{"compound": "Si-terminated PtSi(011) slab (axes b < a < c) carrying adsorbed PtI", "method": "rev-vdW-DF2", "q_ads (Bader) [e]": -0.89, "adsorption-induced work function change at a coverage of one adsorbate per 1.58 nm² [eV]": 0.30, "wavenumber of the stiffest harmonic adsorbate mode [cm⁻¹]": 211}
{"compound": "HI(a) + O(a) → OH(a) + I(a) on W(110)", "method": "harmonic transition-state theory on RPBE//rev-vdW-DF2", "log10 of the forward rate constant in s⁻¹ at 200 °C, per site at unit coverages": 10.2, "log10 of the forward rate constant in s⁻¹ at 300 °C, per site at unit coverages": 10.6, "log10 of the forward rate constant in s⁻¹ at 400 °C, per site at unit coverages": 10.9, "300 °C reverse rate constant per site at unit coverages, log10(k/s⁻¹)": 2.8}
{"compound": "fragmentation of adsorbed SiFCH3 into CH3 and SiF adspecies on Si-terminated t-WSi2(112)", "method": "harmonic transition-state theory on rev-vdW-DF2", "remark": "this method missed its lab check on barriers", "log10(k_f/s⁻¹) at 200 °C": 0.0, "log10(k_f/s⁻¹) at 300 °C": 2.2, "log10(k_f/s⁻¹) at 400 °C": 3.7}
{"compound": "RuSi (ruthenium monosilicide)", "space_group": "Pm-3m", "system": "F replacing Ru", "method": "DFT (PBEsol)", "remark": "not checked against measurements", "defect formation energy relative to the lowest-energy F site at the Ru-rich limit where a native defect becomes spontaneous [eV]": 1.35, "defect formation energy relative to the lowest-energy F site at the Si-rich limit where a native defect becomes spontaneous [eV]": 0.00, "relative formation energy of F (most stable site = 0) at chemical potentials midway between the two limits [eV]": 0.00}
{"compound": "one Al atom on free-standing pristine graphene, at 4% biaxial tension", "method": "RPBE on r²SCAN+rVV10 geometries", "remark": "the same calculation in r2SCAN+rVV10 missed its lab check", "E_b at the lowest-energy site, relative to the free atom (positive = bound) [eV]": 0.98, "saddle-point energy for passing through, measured from the free-atom limit [eV]": 6.55}
{"compound": "ZrCl4/fluorinated rutile-SnO2(110) (F_t 4.7 nm⁻², F_br 4.7 nm⁻²)", "system": "coverage 0.78 per nm², intact", "method": "r²SCAN+rVV10", "remark": "partly dissociated, with a bond stretched by over 18%; a bond of the surface opens", "adsorbate net charge from Bader analysis [e]": 0.21, "vacuum level shift ΔE_vac due to adsorption [eV]": 0.11}
{"compound": "TiN(111) with a complete NH monolayer at the would-be N positions", "system": "Si atom (in C3H9Si; bonded to 3 C, and to N of the surface) of the adsorbed product of the step N-H* + SiMe3(NMe2) → N-SiMe3* + HNMe2, coverage 1.08 per nm²", "method": "r²SCAN+rVV10", "remark": "an idealized termination; the product may have lower forms", "d(Si–C) [Å]": 1.89, "adsorbate–surface Si–N bond length [Å]": 1.74, "z coordinate relative to the highest non-hydrogen atom of the slab without adsorbate [Å]": 1.9}
{"compound": "clean m-HfO2(001)", "system": "O atom (bonded to H and C, and to Hf of the surface; donating an H bond to O) of intact adsorbed acetic acid, coverage 0.95 per nm²", "method": "r²SCAN ΔSCF on r²SCAN+rVV10 geometries", "remark": "its lab check passed, but had no case like this; the surface is metastable, as it has a lower form; at best metastable, as a reacted form is lower; a bond of the surface opens", "O 1s XPS binding energy referred to the vacuum level of the surface before adsorption and calibrated to a single measured peak [eV]": 538.70, "E_B(O 1s) − E_B(substrate O 1s) [eV]": 2.65, "initial-state O 1s chemical shift referenced to the substrate signal [eV]": 1.49, "screening component of the substrate-referenced oxygen 1s binding-energy shift [eV]": 1.16}